First-principles data

[r2SCAN+rVV10] clean Cu(111), tetrakis(ethylmethylamido)hafnium adsorbed on a full inhibitor layer of acetic acid (bound by AcOH → C2H3O2* + ½ H2; 6.7 per nm²), less one molecule per cell,, simulation cell cross-section 1.48 nm² (remark: not checked against measurements): energy of molecular adsorption, with negative values meaning bound = -0.79 eV
[DFT-HSE06] 4H-SiC, Au interstitial (Au_i), total spin moment of 1 μB in the +2 charge state and 0 μB in the +1 charge state, with a metastable structure in the +1 charge state (remark: such barriers missed their lab check, and real ones can be far lower): Marcus activation energy for hole capture by the defect in charge state +1 = 0.02 eV